{"compound": "rhombohedral AuPd", "space_group": "R-3m, No. 166", "system": "neutral palladium vacancy defect (Vac_Pd), in-plane biaxial strain of -0.5%, (0001) orientation (pseudocubic {111}), 32-atom simulation cell", "method": "PBEsol", "remark": "doubtful", "density of states within about 0.4 eV of the Fermi energy [states/eV per atom]": 0.672}
{"compound": "rhombohedral Sn2SeTe(11-20)", "space_group": "R-3m, No. 166", "system": "6.5 Å thick layer", "method": "PBE+SOC", "remark": "doubtful: it includes the strain energy of another functional's geometry", "surface energy σ [J/m^2]": 0.38}
{"compound": "monoclinic Ti3GeO8", "space_group": "Cm, No. 8", "system": "neutral oxygen vacancy defect (Vac_O) (site 4 of 8), 36-atom simulation cell, with respect to the elemental phases", "method": "optB88-vdW", "remark": "doubtful: it includes the strain energy of another functional's geometry", "E_f [eV]": 4.29}
{"compound": "WMo", "system": "(100) film, about 8 Å thick, with Re for the outermost Mo", "method": "PBEsol", "work function φ [eV]": 4.29}
{"compound": "Pb3SSeTe", "space_group": "P3m1", "system": "(11-20) surface, 4.3 Å film", "method": "PW91", "remark": "doubtful: it includes the strain energy of another functional's geometry", "surface energy σ [J/m^2]": 0.18}
{"compound": "GaAl4As5", "space_group": "I-4", "system": "(100) surface, 18.0 Å film", "method": "PBE", "calculated bandgap energy [eV]": 0.65}
{"compound": "tetragonal Ir2YSi2(1 0 0)", "space_group": "I4/mmm, No. 139", "system": "8.0 Å thick layer", "method": "LDA", "remark": "doubtful", "density of states within about 0.2 eV of the Fermi energy [states/eV per atom]": 0.585}
{"compound": "monoclinic Sn5GeN8", "space_group": "Pm, No. 6", "method": "PBEsol", "remark": "doubtful: the gap is so narrow that the bands may be inverted", "orientationally averaged effective hole mass (harmonic average) [m₀]": 2.148}
{"compound": "monoclinic Ga2Te2S", "space_group": "Cc, No. 9", "system": "neutral gallium vacancy defect (Vac_Ga) (next to 2 S and 2 Te), 40-atom simulation cell, with respect to the elemental phases", "method": "PBE", "E_f [eV]": 2.05}
{"compound": "trigonal ZnMgO2(11-20)", "space_group": "P3m1, No. 156", "system": "6.5 Å thick layer", "method": "PBEsol", "E_vac − E_CBM [eV]": 3.59}
{"compound": "zinc-blende CoN(1 1 0)", "system": "6.0 Å thick layer", "method": "vdW-DF-cx", "density of states within about 0.2 eV of the Fermi energy [states/eV per atom]": 0.779}
{"compound": "SnGeSeTe", "space_group": "R3m", "system": "(11-20) surface, 4.2 Å film", "method": "PBEsol", "surface energy σ [J/m^2]": 0.27}
{"compound": "monoclinic Ga3AlTe2Se2", "space_group": "Cm, No. 8", "method": "LDA", "average electron effective mass [m₀]": 0.11}
{"compound": "MgZn5O6", "space_group": "P31m", "system": "(10-10) surface, 4.9 Å film", "method": "PBE", "IP [eV]": 6.15}
{"compound": "Zr3TiC4", "space_group": "Pm-3m", "method": "AM05", "density of states within about 0.4 eV of the Fermi energy [states/eV per atom]": 0.168}
{"compound": "tetragonal CuAg2NaI4", "space_group": "P-42m, No. 111", "method": "PBE", "average electron effective mass [m₀]": 0.21}
{"compound": "monoclinic NaHS(1 0 0)", "space_group": "P2_1/m, No. 11", "system": "11.3 Å thick layer", "method": "HSE06", "calculated bandgap energy [eV]": 4.01}
{"compound": "1T-TiSSe", "system": "sheet, 2-layer slab", "method": "rVV10", "work function φ [eV]": 5.58}
{"compound": "trigonal MoTiS2Te2", "space_group": "P3m1, No. 156", "system": "chlorine replacing sulfur (Cl_S) (next to 3 Mo), site fraction 1/8", "method": "r2SCAN+D3(BJ)", "a [Å]": 3.442, "unit-cell edge length c [Å]": 13.01, "mean dopant-site bond length (CN = 3) [Å]": 2.545, "volume change per atom [%]": 0.354}
{"compound": "InGa3Al2N6", "space_group": "P3m1", "system": "neutral O interstitial, 36-atom cell, from the pure elements", "method": "PBEsol", "remark": "doubtful: it includes the strain energy of another functional's geometry", "E_f [eV]": 0.43}
{"compound": "tetragonal TaNbC2", "space_group": "P4/mmm, No. 123", "method": "PET-MAD-S 1.6 (machine-learned potential)", "heat of formation [eV/atom]": -0.72}
{"compound": "hcp Ag(0001)", "system": "21.1 Å thick layer", "method": "PBE+D3(BJ)", "density of states within about 0.2 eV of the Fermi energy [states/eV per atom]": 0.301}
{"compound": "hexagonal PdCo(11-20)", "space_group": "P-6m2, No. 187", "system": "6.6 Å thick layer", "method": "PBEsol", "density of states within about 0.2 eV of the Fermi energy [states/eV per atom]": 1.322, "spin polarisation of the electronic states near the Fermi level [%]": -73.60, "largest atomic spin magnetic moment [μB]": 2.037}
{"compound": "hexagonal GaS", "space_group": "P6_3mc, No. 186", "system": "sheet, layer number N = 1", "method": "MACE-MPA-0+D3(BJ) (machine-learned potential)", "cleavage energy Ecl [J/m^2]": 0.33}
{"compound": "NaMoO2", "space_group": "R-3m", "system": "(11-20) surface, 8.5 Å film", "method": "LDA", "work function φ [eV]": 2.77}
{"compound": "trigonal MnCrTe2(11-20)", "space_group": "P-3m1, No. 164", "system": "8.4 Å thick layer", "method": "PBE", "work function φ [eV]": 4.32}
{"compound": "monoclinic MoWS3Se", "space_group": "Cm, No. 8", "system": "sheet, layer number N = 1", "method": "r2SCAN+D3(BJ)", "average electron effective mass [m₀]": 0.40}
{"compound": "tetragonal Ni4TiAs2", "space_group": "P4_2/mnm, No. 136", "method": "PET-OMat-S (machine-learned potential)", "heat of formation [eV/atom]": -0.41}
{"compound": "cubic Mo2WTa(1 1 0)", "space_group": "Fm-3m, No. 225", "system": "6.7 Å thick layer", "method": "PBEsol", "remark": "doubtful", "density of states within about 0.2 eV of the Fermi energy [states/eV per atom]": 1.051}
{"compound": "orthorhombic MoW2Si6", "space_group": "Fmmm, No. 69", "method": "PBEsol", "density of states within about 0.4 eV of the Fermi energy [states/eV per atom]": 0.126}
{"compound": "orthorhombic Ag2Na3F5", "space_group": "Immm, No. 71", "system": "oxygen replacing fluorine (O_F) (site 1 of 3), x_O = 10%", "method": "PBE0@PBE", "calculated energy gap between occupied and unoccupied states [eV]": 1.769, "M_tot per cell [μB]": 0.998, "largest atomic spin magnetic moment [μB]": 0.213}
{"compound": "trigonal PtCs2C2(11-20)", "space_group": "P-3m1, No. 164", "system": "11.5 Å thick layer", "method": "r2SCAN", "IP [eV]": 1.81}